Computed values

LaRh4In6 in I-42m, (001) surface, 14.9 Å film; BEEF-vdW; N(E) within ~0.2 eV of EF: 0.526 states/eV per atom
Ba2Mg2Sb2O in P63/mmc, neutral Ba vacancy (3-fold site), 42-atom cell, from the pure elements; r²SCAN; ΔEf: 4.81 eV
ZrS2IBr in P-1, no. 2, ultrathin sheet, 1 layer thick; rev-vdW-DF2; E_form: -1.27 eV per atom
ScWF6 in Fm-3m, Ta substituting for W, 1 in 4; GGA-PBEsol (remark: doubtful: a missing or small moment may come from starting with too little spin, or none); energy of substitution: -3.24 eV
In2Te3(0001) surface in R-3c, no. 167, thickness t = 10.0 Å; GGA-PBEsol; E_vac − E_VBM: 5.44 eV
SbGaSe2Te in Pm, sheet, 2 layers; r2SCAN+D3(BJ) (remark: doubtful); E_vac − E_VBM: 5.77 eV
Ruddlesden-Popper Ba2ZrO4 in I4/mmm, no. 139, indium-for-zirconium substitution, 1 out of 5; r2SCAN+D3(BJ); energy of substitution: 7.72 eV
CdHgS2 in Pmc2_1, no. 26, arsenic-for-sulfur substitution (site 2 of 2), 1 out of 16; r²SCAN; a-axis lattice constant: 4.160 Å; length of lattice vector b: 7.252 Å; lattice parameter c: 6.858 Å; average distance from the dopant site to its 4 nearest neighbors: 2.566 Å; volumetric strain based on volume per atom: 0.562 %
beta-Nb2C in P-31m, no. 162, indium-for-niobium substitution, 1 out of 18; r²SCAN; energy of substitution: 3.13 eV
Ca2BiSb in R3m, (11-20) surface, 4.9 Å film; GGA-PBEsol; electron affinity: 3.55 eV
Ba3IrO6(010) surface in C2/m, no. 12, thickness t = 12.0 Å; HSE (remark: not the ground state; doubtful: it includes the strain energy of another functional's geometry); γ_surf: 0.69 J/m^2
FeAsO4 in Pmn21; TASK (remark: not the ground state); calculated VBM–CBM gap: 2.03 eV